{"formula": "CHCHCC* dissociation into CHCC* and CH* on the Si/Ti-terminated Ti5Si3(0001) surface", "xc": "harmonic transition-state theory on r²SCAN+rVV10//rev-vdW-DF2", "remark": "the same calculation in rev-vdW-DF2 missed its lab check on barriers; run without spin, with rev-vdW-DF2's change with spin added; the program warned about an electronic state; a much lower path may exist", "log10(kf/s⁻¹) at 200 °C": -3.5, "log10(kf/s⁻¹) at 300 °C": -0.6, "log10(kf/s⁻¹) at 400 °C": 1.4, "log₁₀(k_−1/s⁻¹), reverse step, per site with θ = 1 for each reacting adsorbate, T = 300 °C": -9.6}
{"formula": "elementary step RuHF4* + H* → RuF4* + H2* on Ru(0001)", "xc": "harmonic transition-state theory on rev-vdW-DF2", "remark": "this method missed its lab check on barriers; the saddle has no imaginary mode on a rigid slab", "base-10 logarithm of the per-site forward rate constant in s⁻¹ at 200 °C and unit coverages": 3.0, "base-10 logarithm of the per-site forward rate constant in s⁻¹ at 300 °C and unit coverages": 4.9, "base-10 logarithm of the per-site forward rate constant in s⁻¹ at 400 °C and unit coverages": 6.3, "log₁₀(k_−1/s⁻¹), reverse step, per site with θ = 1 for each reacting adsorbate, T = 300 °C": 7.0}
{"formula": "the reaction Mo(Cp)* + H* → Mo* + CpH* on Mo/N-terminated β-Mo2N(001)", "xc": "harmonic transition-state theory on rev-vdW-DF2", "remark": "this method missed its lab check on barriers; a lower minimum lies just before the saddle; only an estimate, as no saddle converged", "base-10 logarithm of the per-site forward rate constant in s⁻¹ at 200 °C and unit coverages": -5.1, "base-10 logarithm of the per-site forward rate constant in s⁻¹ at 300 °C and unit coverages": -2.0, "base-10 logarithm of the per-site forward rate constant in s⁻¹ at 400 °C and unit coverages": 0.2}
{"formula": "reaction Rh(C2H4)2(acac)* → Rh(C2H4)(acac)* + C2H4* on Rh(211) precovered with 7.3 CO per nm²", "case": "1.78 nm² cell, acac: acetylacetonate", "xc": "harmonic transition-state theory on r²SCAN+rVV10//rev-vdW-DF2", "remark": "the same calculation in rev-vdW-DF2 missed its lab check on clean surfaces' barriers; the barrier may be far too high, as the path may not begin at the reactant's lowest pose; a lower path may have been missed; DFT didn't follow the whole path; the slab's lower magnetic state isn't used; may be too fast, as any rise to the separated fragments isn't counted", "log10(kf/s⁻¹) at 200 °C": 1.3, "log10(kf/s⁻¹) at 300 °C": 3.2, "log10(kf/s⁻¹) at 400 °C": 4.5, "log10 of the reactive sticking probability at 300 °C, assuming no blocking by the layer": 0.0}
{"formula": "cyclo[CCHCHCHCH]* + * → cyclo[CCCHCHCH]* + H* on Al/Cu-terminated CuAl(001) of the η2 phase, Miller indices referred to axes with b < c < a", "xc": "harmonic transition-state theory on r²SCAN+rVV10//rev-vdW-DF2", "remark": "the same calculation in rev-vdW-DF2 missed its lab check on barriers", "log10(kf/s⁻¹) at 200 °C": -3.3, "log10(kf/s⁻¹) at 300 °C": -0.4, "log10(kf/s⁻¹) at 400 °C": 1.6, "log₁₀(k_−1/s⁻¹), reverse step, per site with θ = 1 for each reacting adsorbate, T = 300 °C": 1.7}
{"formula": "splitting of surface-bound HCOOH into surface-bound COOH and H on the iridium (111) surface already carrying 1.2 ethylcyclopentadienyl ligands per square nanometer", "case": "cell cross-section 1.61 nm^2", "xc": "harmonic transition-state theory on optB88-vdW//rev-vdW-DF2", "remark": "the same calculation in rev-vdW-DF2 missed its lab check on clean surfaces' barriers", "log10(kf/s⁻¹) at 200 °C": 5.5, "log10(kf/s⁻¹) at 300 °C": 6.6, "log10(kf/s⁻¹) at 400 °C": 7.3, "log₁₀(k_−1/s⁻¹), reverse step, per site with θ = 1 for each reacting adsorbate, T = 300 °C": 1.0}
{"formula": "reaction MoH2(EtCp)2* + H* → MoH2(EtCp)* + EtCpH* on Mo(110)", "case": "EtCpH: 1-ethylcyclopentadiene", "xc": "harmonic transition-state theory on r²SCAN+rVV10//rev-vdW-DF2", "remark": "the same calculation in rev-vdW-DF2 missed its lab check on barriers; an adsorbate's ring lies on the surface, and has nearly left its metal; a much lower path may exist; only an estimate, as no saddle converged", "base-10 logarithm of the per-site forward rate constant in s⁻¹ at 200 °C and unit coverages": -14.4, "base-10 logarithm of the per-site forward rate constant in s⁻¹ at 300 °C and unit coverages": -9.5, "base-10 logarithm of the per-site forward rate constant in s⁻¹ at 400 °C and unit coverages": -6.1}
{"formula": "the reaction AlCl3* → AlCl2* + Cl* on Al-terminated RuAl(100) precovered with 11.2 CO per nm²", "case": "1.07 nm² cell", "xc": "harmonic transition-state theory on optB88-vdW//rev-vdW-DF2", "remark": "the same calculation in rev-vdW-DF2 missed its lab check on clean surfaces' barriers; it may split as it lands; the saddle has no imaginary mode on a rigid slab; the layer rearranges into a higher form than its reference, and a lower one may exist; may be too fast, as any rise to the separated fragments isn't counted", "log10(kf/s⁻¹) at 200 °C": -10.2, "log10(kf/s⁻¹) at 300 °C": -6.6, "log10(kf/s⁻¹) at 400 °C": -4.2}
{"formula": "dissociation of H from adsorbed SiHOC(CH3)(CHC(CH3)(O)), leaving SiOC(CH3)(CHC(CH3)(O))* with H* also adsorbed, on the Co/Si-terminated (110) facet of CoSi2", "xc": "harmonic transition-state theory on r²SCAN+rVV10//rev-vdW-DF2", "remark": "the same calculation in rev-vdW-DF2 missed its lab check on barriers", "log10(kf/s⁻¹) at 200 °C": 7.2, "log10(kf/s⁻¹) at 300 °C": 8.3, "log10(kf/s⁻¹) at 400 °C": 9.1, "log₁₀(k_−1/s⁻¹), reverse step, per site with θ = 1 for each reacting adsorbate, T = 300 °C": 9.8}
{"formula": "elementary step SiIN(CH3)2(ad) → N(CH3)2(ad) + SiI(ad) on HfSi(210) terminated by Si atoms (axis order b < c < a)", "xc": "harmonic transition-state theory on optB88-vdW//rev-vdW-DF2", "remark": "the same calculation in rev-vdW-DF2 missed its lab check on barriers", "log10(kf/s⁻¹) at 200 °C": 5.1, "log10(kf/s⁻¹) at 300 °C": 6.6, "log10(kf/s⁻¹) at 400 °C": 7.6, "log₁₀(k_−1/s⁻¹), reverse step, per site with θ = 1 for each reacting adsorbate, T = 300 °C": 9.0}
{"formula": "CH3CCH* → CH3CC* + H* on the Al-terminated Ni2Al3(10-11) surface", "xc": "harmonic transition-state theory on rev-vdW-DF2", "remark": "this method missed its lab check on barriers", "log10(kf/s⁻¹) at 200 °C": -0.8, "log10(kf/s⁻¹) at 300 °C": 1.7, "log10(kf/s⁻¹) at 400 °C": 3.5, "log₁₀(k_−1/s⁻¹), reverse step, per site with θ = 1 for each reacting adsorbate, T = 300 °C": 4.4, "log10 of the fraction of gas-phase collisions with the surface that lead to reaction at 300 °C": 0.0}
{"formula": "the reaction Ni(CO)2* → Ni(CO)* + CO* on Al-terminated NiAl(100)", "xc": "harmonic transition-state theory on r²SCAN+rVV10//rev-vdW-DF2", "remark": "the same calculation in rev-vdW-DF2 missed its lab check on barriers", "log10(kf/s⁻¹) at 200 °C": 3.3, "log10(kf/s⁻¹) at 300 °C": 4.9, "log10(kf/s⁻¹) at 400 °C": 6.1, "log₁₀(k_−1/s⁻¹), reverse step, per site with θ = 1 for each reacting adsorbate, T = 300 °C": 4.0}